* (Y, Li) co-doped anatase TiO₂ (1 Y_Ti + 1 Li_i in 8 f.u.), stress-free P1 structure, lowest-energy arrangement identified: DFT (PBEsol) (remark: not checked against measurements; functionals give different space groups) frequency of the lowest optical mode at Γ in the 25-atom cell without LO-TO splitting 59 cm-1, highest optical phonon frequency at q = 0 (25-atom cell, no non-analytical correction) 834 cm-1
* Zr-substituted perovskite SrTiO₃ (1 Zr on Ti sites per 4 formula units), commensurately strained (110) thin film on SrRuO₃, film space group P1: DFT (PBEsol) (remark: not checked against measurements; for one orientation of the dopants) frequency of the lowest optical mode at Γ in the 20-atom cell without LO-TO splitting 46 cm-1, highest optical phonon frequency at q = 0 (20-atom cell, no non-analytical correction) 837 cm-1
* superlattice built from repeated rutile TiO₂/HfO₂ (001) bilayers, 3 and 1 cation planes in turn, stress-free, space group Imma: DFT (PBEsol) (remark: not checked against measurements) frequency of the lowest optical mode at Γ in the 24-atom cell without LO-TO splitting 52 cm-1, highest optical phonon frequency at q = 0 (24-atom cell, no non-analytical correction) 804 cm-1
* (110)-stacked superlattice of perovskite-structured SrTiO₃ and BaTiO₃, alternating 1 and 1 cation layers, zero stress, space group Pm: DFT (PBEsol) (remark: not checked against measurements) frequency of the lowest optical mode at Γ in the 40-atom cell without LO-TO splitting 84 cm-1, highest optical phonon frequency at q = 0 (40-atom cell, no non-analytical correction) 796 cm-1
* perovskite compound SrTiO₃, (110) epitaxial film at a biaxial misfit strain of -0.5%, P1 phase: DFT (PBEsol) (remark: not checked against measurements; its symmetry isn't settled) frequency of the lowest optical mode at Γ in the 20-atom cell without LO-TO splitting 23 cm-1, highest optical phonon frequency at q = 0 (20-atom cell, no non-analytical correction) 825 cm-1
* Ba-substituted perovskite SrTiO₃ (4 Ba on Sr sites per 8 formula units), one quasi-random cell, (001) film at 0% biaxial strain, space group Cc: DFT (PBEsol) (remark: not checked against measurements; for one orientation of the dopants) frequency of the lowest optical mode at Γ in the 40-atom cell without LO-TO splitting 91 cm-1, highest optical phonon frequency at q = 0 (40-atom cell, no non-analytical correction) 798 cm-1
* anatase TiO2, (001) film at -3% biaxial strain, space group I41/amd: DFT (PBEsol) (remark: not checked against measurements) frequency of the lowest optical mode at Γ in the 24-atom cell without LO-TO splitting 34 cm-1, highest optical phonon frequency at q = 0 (24-atom cell, no non-analytical correction) 855 cm-1
* Ruddlesden-Popper Sr4Ti3O10 with 1 Al for Ti and 1 Nb for Ti in 2 formula units, lowest arrangement found, stress-free, space group Cmmm: DFT (PBEsol) (remark: not checked against measurements; its symmetry isn't settled; a negative frequency is imaginary) frequency of the lowest optical mode at Γ in the 34-atom cell without LO-TO splitting -11 cm-1, highest optical phonon frequency at q = 0 (34-atom cell, no non-analytical correction) 831 cm-1
* perovskite BaSnO3, (001) film at -1% biaxial strain, space group I4/mcm: DFT (PBEsol) (remark: not checked against measurements; functionals give different space groups) frequency of the lowest optical mode at Γ in the 20-atom cell without LO-TO splitting 67 cm-1, highest optical phonon frequency at q = 0 (20-atom cell, no non-analytical correction) 745 cm-1
* perovskite-phase SrTiO₃ with Zn occupying 1 of the Ti sites and La occupying 2 of the Sr sites in 8 formula units, stress-free P1 structure, lowest-energy arrangement identified: DFT (PBEsol) (remark: not checked against measurements) frequency of the lowest optical mode at Γ in the 40-atom cell without LO-TO splitting 51 cm-1, highest optical phonon frequency at q = 0 (40-atom cell, no non-analytical correction) 796 cm-1
* rutile TiO₂ with 2 Ti replaced by Al and 1 oxygen vacancy in a supercell of 16 formula units, (001) film, biaxial strain ε = +2%, minimum-energy configuration among those sampled, Cm space group: DFT (PBEsol) (remark: not checked against measurements; the rutile cell can't hold a distortion that may lower it) frequency of the lowest optical mode at Γ in the 47-atom cell without LO-TO splitting 39 cm-1, highest optical phonon frequency at q = 0 (47-atom cell, no non-analytical correction) 865 cm-1
* Ce-substituted perovskite SrTiO₃ (1 Ce on Ti sites per 8 formula units), stress-free, space group R3: DFT (PBEsol) (remark: not checked against measurements) frequency of the lowest optical mode at Γ in the 40-atom cell without LO-TO splitting 74 cm-1, highest optical phonon frequency at q = 0 (40-atom cell, no non-analytical correction) 794 cm-1